The (11-20) surface plane of rhombohedral zirconium boride (Zr2B) [No. 160] (6.3 Å thick film) was studied in DFT-r2SCAN, where its computed bandgap energy equals 0.00 eV.
Mn substituting for Ca in CaF2 [Fm-3m] (1 in 8) was studied in DFT (LDA), where its total spin moment ms of the cell equals 5 μ_B and its maximum atom-resolved spin moment equals 4.521 μ_B.